DFT results

CrMo<sub>2</sub>Ir<sub>6</sub>Zn<sub>3</sub> [Cmmm, no. 65]; LAK; calculated electronic band gap 0.00 eV
ScCuSe2 [P-421m], on the lattice of ScCuS2; r2SCAN; calculated electronic band gap 0.95 eV
K2MgGeS4 [I-42m]; HSE06; calculated electronic band gap 4.08 eV
V2Te [P4/nmm]; rVV10; calculated electronic band gap 0.00 eV